Relaxed structures from a DFT study of interstitial Si near the interface of SiO2 on Si3N4

They can include metastable forms and reference structures, such as a clean host or a free molecule. Learned potentials proposed many of the starting structures, and made any amorphous part.

A periodic cell (H22N162O150Si195, charge +1, net moment 1 μB), relaxed in HSE06:
529
Lattice="11.3 11.3 0 -11.3 11.3 0 0.0291 0.0511 25.4063" pbc="T T T"
O 6.3 10.148 0.13
O -4.993 10.152 0.129
Si -4.433 8.631 0.236
Si 6.866 8.629 0.235
N 1.799 6.483 0.349
Si -8.082 9.742 0.3
Si 3.216 9.738 0.301
O -0.808 10.592 0.342
O 10.495 10.594 0.324
N 1.796 17.787 0.341
O -2.28 5.898 0.365
N -0.576 7.879 0.445
O -2.296 17.212 0.368
N -0.579 19.18 0.432
Si -1.654 2.265 0.696
Si -1.654 13.565 0.7
O 4.992 5.93 0.79
N -7.103 8.382 0.807
N 4.193 8.377 0.805
O 4.992 17.234 0.798
N 1.679 9.28 0.881
N 1.68 20.579 0.872
O -0.207 2.964 0.956
O -0.21 14.268 0.957
Si 1.16 2.036 1.067
N -7.517 11.157 1.081
N 3.78 11.155 1.078
Si 1.158 13.342 1.072
Si -5.174 16.11 1.077
Si 6.128 16.116 1.088
N -2.99 3.108 1.288
Si 3.484 3.845 1.327
Si -5.786 10.922 1.271
Si 5.513 10.921 1.273
N -2.995 14.406 1.279
Si 3.486 15.149 1.323
Si -1.282 6.623 1.409
Si -1.288 17.93 1.406
N -5.027 12.349 1.611
N 6.277 12.347 1.607
O -8.739 13.858 1.686
O 2.561 13.862 1.686
N -6.207 14.825 1.721
N 5.094 14.829 1.722
N -4.67 7.974 1.824
N 6.627 7.974 1.825
N -2.025 12.192 1.847
N 9.275 12.187 1.83
Si -0.675 11.141 1.894
Si 10.627 11.138 1.88
N -0.083 5.524 2.007
Si 1.535 6.148 1.97
N -0.089 16.828 2
Si 1.53 17.454 1.962
Si -3.522 12.91 2.067
Si 7.784 12.908 2.067
N 0.687 0.89 2.215
N 0.678 12.202 2.228
N 2.725 4.979 2.341
N 2.72 16.284 2.328
N -4.182 5.298 2.432
Si -6.261 8.434 2.366
Si 5.033 8.429 2.366
N -4.188 16.595 2.422
Si 1.31 9.208 2.576
Si 1.312 20.509 2.568
Si -5.777 13.468 2.714
Si 5.528 13.468 2.705
Si -3.257 3.906 2.795
N -6.085 10.073 2.791
N 5.204 10.068 2.791
Si -3.261 15.207 2.785
Si -3.894 6.941 2.946
N -2.14 7.126 2.893
H -1.019 9.067 2.938
N -0.309 9.789 2.873
Si -7.534 11.034 2.875
Si 3.756 11.031 2.867
Si -3.905 18.233 2.947
N -2.149 18.414 2.897
H -1.017 20.365 2.94
N -0.309 21.085 2.853
N 1.483 7.56 3.079
N 1.481 18.86 3.075
N -4.219 13.861 3.399
N 7.082 13.856 3.402
Si -0.314 15.93 3.444
Si -0.309 4.63 3.453
H 3.63 6.898 3.468
N -8.903 10.194 3.505
N 2.384 10.204 3.515
H 3.636 18.211 3.48
N -6.985 12.579 3.63
N 4.309 12.577 3.602
N 0.882 3.433 3.742
N -1.8 3.868 3.73
N -6.885 7.515 3.689
N 4.403 7.507 3.686
N 0.882 14.741 3.739
N -1.805 15.16 3.719
Si 0.719 1.7 3.823
Si 2.386 4.247 3.846
Si 0.71 13.014 3.833
Si 2.385 15.556 3.832
H -1.561 1.876 4.11
H -1.58 13.143 4.091
N -0.82 1.281 4.444
Si -1.632 6.741 4.526
N -0.823 12.609 4.485
Si -1.647 18.008 4.527
N -0.133 6.01 4.643
N -4.452 7.412 4.572
N 6.825 7.386 4.578
N -0.133 17.303 4.638
N 2.414 5.675 4.729
Si 1.348 6.929 4.719
N 2.421 16.98 4.719
Si 1.349 18.23 4.716
N -9.332 12.446 4.899
N 1.968 12.464 4.899
N 3.434 3.534 4.998
N 3.455 14.844 4.962
N -2.848 5.58 5.111
Si -6.033 7.241 5.148
Si -9.389 10.72 5.091
Si 1.896 10.741 5.1
Si -7.771 13.169 5.101
Si 3.536 13.181 5.057
N -2.874 16.849 5.104
Si 5.241 7.225 5.153
H 7.482 13.749 5.154
H -3.889 13.76 5.155
Si -2.247 4.045 5.443
Si -2.281 15.314 5.427
N 0.345 10.461 5.727
N 0.349 21.703 5.668
N -2.013 7.81 5.847
Si -1.004 11.642 5.82
Si 10.308 11.593 5.763
N -2.03 19.052 5.849
Si -3.493 6.879 5.913
N -3.259 14.01 5.928
N 8.126 13.998 5.917
Si 3.347 16.308 5.923
Si -3.521 18.143 5.917
Si 3.301 4.998 5.959
N 4.852 5.692 6.024
N 4.897 16.994 5.99
H 5.606 10.695 6.123
N 1.857 7.708 6.21
N -8.217 10.143 6.236
N 8.959 10.644 6.247
N 1.882 18.997 6.21
N 3.064 10.161 6.251
N -2.359 10.708 6.315
H -0.421 16.257 6.297
H -0.467 5.048 6.393
H -5.738 10.687 6.432
N 5.067 8.303 6.548
N -6.21 8.294 6.558
N 4.231 12.83 6.606
N -1.115 15.586 6.608
N -1.128 4.33 6.663
N -7.132 12.836 6.687
Si -7.923 8.529 6.794
Si 3.354 8.529 6.791
Si 4.391 11.117 6.812
Si -1.983 9.104 6.912
Si -1.985 20.356 6.884
Si -7.018 11.136 6.971
N -0.569 0.832 7.311
N 2.267 5.173 7.37
N -4.271 6.579 7.388
Si 0.368 10.683 7.431
N -0.568 12.176 7.375
N 2.351 16.471 7.353
Si -5.525 16.582 7.426
Si 5.831 16.59 7.389
N -4.307 17.857 7.395
Si 0.363 21.926 7.374
Si -3.873 13.807 7.507
Si 7.513 13.781 7.49
N 6.113 14.861 7.543
N -5.274 14.85 7.626
Si 1.828 6.798 7.736
N 7.707 9.153 7.727
Si 8.03 10.878 7.707
Si 1.871 18.084 7.726
Si 6.327 8.144 7.849
N -3.577 9.18 7.772
Si -3.302 10.915 7.785
N 6.846 12.14 7.798
Si -4.949 8.151 7.855
N -4.501 12.18 7.928
N -0.527 20.563 7.944
N -0.518 9.319 7.989
Si 4.746 13.852 7.965
N -9.672 11.499 8.148
Si -6.653 13.855 8.086
Si -1.05 3.798 8.245
N 0.634 14.493 8.205
Si -1.032 15.097 8.195
N 0.573 3.149 8.277
N 3.175 7.683 8.312
N 1.601 11.553 8.281
N 3.198 18.985 8.322
Si 0.524 1.483 8.41
N -2.369 2.709 8.498
N 4.346 10.81 8.53
Si 0.495 12.856 8.468
N -2.426 14.083 8.461
Si 1.937 4.069 8.626
Si 2.027 15.352 8.583
N -7.089 10.842 8.698
N 3.337 14.354 8.829
N 4.954 16.834 8.825
N 4.903 5.544 8.855
N 0.587 6.977 8.947
N -8.059 14.392 8.887
N 0.62 18.229 8.924
Si 5.752 11.662 9.126
N -2.412 11.221 9.239
N 8.869 11.162 9.179
Si -5.652 11.683 9.234
Si 0.291 8.632 9.316
Si 2.772 10.866 9.306
Si 0.259 19.882 9.287
Si -6.964 7.003 9.424
Si 4.299 7.016 9.441
Si -8.709 10.96 9.435
N -5.655 8.143 9.47
N 5.607 8.159 9.467
N -1.085 4.868 9.586
Si 9.404 12.755 9.582
Si -2.025 12.866 9.585
N 5.283 13.198 9.555
N -1.025 16.102 9.587
H -6.027 16.28 9.608
H 5.374 16.304 9.578
N -6.231 13.167 9.704
N 1.816 9.516 9.855
N 1.698 20.829 9.864
N -0.218 1.255 9.97
N -0.341 12.898 10.036
H -1.932 16.318 9.975
H -1.963 4.913 10.08
N 1.765 16.101 10.125
N 1.686 4.85 10.151
Si 0.23 5.762 10.198
Si 0.301 17.018 10.174
N -4.85 10.66 10.299
N 6.456 10.665 10.285
Si 3.825 13.619 10.319
Si -7.763 13.594 10.418
N 2.95 12.103 10.582
Si -3.289 11.227 10.705
Si 8.048 11.169 10.672
N -8.902 12.275 10.676
Si -5.43 9.145 10.847
Si 5.849 9.16 10.844
N -0.299 8.76 10.927
N -0.386 19.934 10.875
N 3.856 6.495 11.034
H -2.447 7.189 10.971
N 8.44 12.862 10.98
N -3.034 12.961 10.96
N 3.897 17.762 11.014
H -2.484 18.281 11.021
Si 2.9 5.029 11.336
Si 2.978 16.29 11.317
Si 0.639 0.833 11.371
Si 1.302 9.192 11.46
Si 0.068 13.784 11.467
Si 1.175 20.478 11.457
Si 1.65 12.129 11.624
N 3.736 14.726 11.667
N -7.687 14.78 11.709
N -0.14 6.302 11.831
Si -1.291 7.627 11.767
N -0.102 17.506 11.811
Si -1.311 18.788 11.751
O 7.028 8.739 11.91
O -4.24 8.798 11.935
N -6.833 9.136 11.907
N 4.45 9.188 11.94
N 8.689 10.739 12.23
Si -7.528 7.6 12.301
Si 3.789 7.62 12.337
N -10.386 10.639 12.265
N 1.197 10.663 12.296
N -2.694 10.903 12.306
N 2.046 19.271 12.386
N 2.072 7.999 12.452
Si 9.079 12.449 12.49
Si -2.533 12.643 12.545
N -0.521 1.565 12.597
O 2.26 16.66 12.74
O 2.204 5.406 12.769
N -0.963 13.293 12.774
Si 1.144 6.613 12.941
Si 1.175 17.862 12.914
Si 7.428 9.914 13.002
Si -3.92 9.988 13.039
N 6.077 11.047 13.048
O -5.731 15.968 12.975
O 5.588 16.012 12.95
N -5.307 11.056 13.061
N -1.713 8.229 13.316
Si -6.747 10.186 13.326
Si -6.89 14.839 13.282
Si 4.529 14.799 13.27
N -1.692 19.415 13.297
Si 4.6 10.243 13.361
O -8.099 11.045 13.531
H -1.126 20.232 13.5
H -1.132 9.018 13.575
O 5.415 13.519 13.63
N -6.658 7.017 13.744
O 3.261 11.169 13.692
O 8.04 12.919 13.672
O -3.556 13.075 13.724
O -6.175 13.458 13.651
N 4.676 7.023 13.754
Si -9.661 10.694 13.802
Si -5.291 5.951 13.911
O -3.859 6.765 13.865
Si 1.686 10.742 13.929
Si -5.289 17.209 13.92
O -3.845 17.998 13.854
Si -5.018 12.437 14.023
Si 6.521 12.419 13.977
Si 0.092 1.853 14.144
O 1.149 3.06 14.209
Si -0.086 13.246 14.226
O 1.086 14.352 14.217
O 0.804 6.879 14.515
Si -2.919 7.96 14.51
O 0.684 11.845 14.518
O 0.833 18.107 14.49
Si -2.891 19.181 14.498
O 3.512 3.814 14.646
N 7.568 9.388 14.642
O -10.408 11.83 14.632
O 3.527 14.953 14.584
N -3.78 9.453 14.672
O 1.42 20.663 14.659
O 1.446 9.427 14.767
N -6.501 9.497 14.908
N 4.851 9.515 14.916
O -1.074 2.133 15.203
Si -6.821 7.87 15.239
Si 4.52 7.883 15.246
O -5.086 5.152 15.313
O -5.087 16.438 15.337
Si 2.184 3.296 15.447
O -1.128 13.517 15.385
Si 2.181 14.518 15.422
Si 1.487 19.264 15.447
Si 1.508 7.98 15.489
O -5.052 11.8 15.522
O 6.415 11.788 15.48
Si 6.301 10.149 15.643
Si -5.087 10.156 15.667
O 3.038 7.604 15.8
O 3.009 18.876 15.806
O -2.217 7.749 15.946
O -2.192 18.966 15.935
O 2.345 13.066 16.191
O -5.709 7.367 16.328
O 5.617 7.368 16.342
O -8.923 13.176 16.259
O 1.463 4.364 16.475
O 1.481 15.562 16.492
Si -4.992 5.95 16.714
Si -4.987 17.239 16.733
Si -1.091 1.966 16.803
O -0.848 5.788 16.85
O 0.823 8.175 16.925
O -0.847 16.987 16.86
O 0.8 19.487 16.881
Si -1.086 13.246 16.965
Si -2.041 6.797 17.241
O 8.723 12.812 17.164
Si -2.019 18.033 17.244
O 0.056 0.949 17.28
O -5.191 9.925 17.277
O 6.166 9.932 17.252
O 0.068 12.192 17.324
O -2.574 12.771 17.267
Si 0.149 4.654 17.422
O -3.515 6.111 17.351
Si 1.674 12.141 17.401
Si -9.64 12.173 17.376
O -3.507 17.377 17.373
O -0.776 3.35 17.534
O -9.365 10.547 17.461
O 1.961 10.526 17.498
Si 0.188 15.903 17.469
O -0.706 14.592 17.736
O -5.868 16.391 17.742
O 5.444 16.386 17.721
Si 1.208 9.209 18.129
Si 1.201 20.519 18.088
O -6.654 14.056 18.385
O 4.682 14.064 18.381
Si 5.832 10.743 18.625
Si -3.386 13.055 18.62
Si 7.958 13.067 18.552
O -4.068 14.519 18.601
O 7.268 14.532 18.583
O -1.642 18.781 18.644
O -1.685 7.526 18.655
O -0.215 9.674 18.746
Si -5.509 10.73 18.658
O 6.82 11.982 18.72
O -9.067 12.831 18.742
O 2.273 12.858 18.717
Si -5.542 15.178 18.743
Si 5.795 15.189 18.732
O -0.223 20.966 18.719
O -6.964 11.418 18.79
O 4.373 11.432 18.758
O -4.521 11.969 18.769
O 0.539 5.076 18.915
O 0.617 16.422 18.919
Si -7.505 12.906 19.149
Si 3.834 12.915 19.139
O 2.092 8.378 19.218
O 2.083 19.679 19.186
Si -1.333 20.116 19.538
Si -1.351 8.846 19.556
O 9.035 12.787 19.711
O 8.547 9.542 19.766
O -2.757 9.598 19.788
O -2.309 12.801 19.781
O 6.027 9.814 19.94
O -5.289 9.805 19.974
O 3.829 6.546 20.227
O -5.588 15.899 20.178
O 5.738 15.922 20.161
O 3.838 17.861 20.215
Si 0.717 4.953 20.512
Si 2.499 7.447 20.5
Si 0.745 16.267 20.523
Si 2.505 18.765 20.481
O 1.828 3.799 20.724
O -7.403 13.386 20.684
O 3.913 13.384 20.678
O 1.84 15.097 20.732
O 1.302 6.421 20.933
Si -3.944 9.833 20.884
Si 7.367 9.817 20.856
O 1.324 17.732 20.953
O -0.705 20.029 21.044
Si 4.829 5.591 21.095
O -0.725 8.739 21.061
Si 4.841 16.904 21.078
Si 8.962 12.271 21.242
O -0.662 4.529 21.303
Si -2.36 12.279 21.307
O -0.644 15.833 21.297
Si 3.116 3.228 21.516
O -3.657 11.305 21.549
O 7.665 11.299 21.491
Si 3.136 14.528 21.514
O 10.235 11.345 21.592
O -1.08 11.354 21.634
O 2.873 8.437 21.734
O 2.878 19.761 21.713
O 3.98 4.522 21.973
O -5.501 6.515 21.98
O 5.794 6.505 21.985
O -4.02 8.687 22.021
O 7.264 8.687 22.008
O 8.956 13.682 22.04
O 4.002 15.825 21.953
Si -0.473 9.948 22.144
O -2.344 13.695 22.095
Si -0.466 21.244 22.125
O 1.108 10.249 22.351
O 1.11 21.555 22.351
Si -1.272 3.532 22.468
Si -1.254 14.845 22.478
O -8.656 13.751 22.823
O 2.668 13.756 22.827
Si -4.487 7.383 22.88
Si 6.807 7.384 22.876
O -0.025 2.675 23.01
Si -9.115 9.211 22.956
Si 2.178 9.204 22.964
O -0.006 13.979 23.004
O -3.207 6.473 23.285
O -3.209 17.776 23.279
O -1.165 9.459 23.513
O -1.17 20.761 23.493
Si 1.395 2.939 23.689
O -1.987 4.306 23.7
Si 1.413 14.242 23.688
O -1.955 15.633 23.709
O 1.454 15.921 23.748
O 1.443 4.618 23.757
O 1.267 8.152 23.8
O 1.274 19.455 23.789
O 3.669 6.547 24.008
O 3.676 17.85 24.008
O -8.087 9.837 24.055
O 3.208 9.835 24.058
Si -2.967 5.355 24.445
N -5.188 7.782 24.392
N 6.109 7.781 24.39
Si -2.965 16.663 24.442
Si 2.533 5.507 24.583
Si 2.538 16.812 24.579
H -1.739 1.826 24.733
H -1.732 13.116 24.74
O 1.499 1.889 24.918
O 1.502 13.194 24.921
O -4.38 4.774 25.03
O -4.378 16.071 25.02
Si -6.597 7.172 25.135
Si 4.7 7.169 25.131
Si -1.342 9.273 25.101
Si -1.344 20.576 25.083
O 3.348 4.242 25.187
O 3.352 15.545 25.182
Si 1.077 8 25.39
O -2.858 8.884 25.36
O 8.439 8.889 25.35
Si 1.075 19.304 25.379
